First-principles data

Calculations on Po6Bi5AsSe3 in Cm with rev-vdW-DF2 yield a mixing enthalpy with respect to R-3m Po2As2Se and R-3m Po2Bi2Se of 7.345 meV atom⁻¹.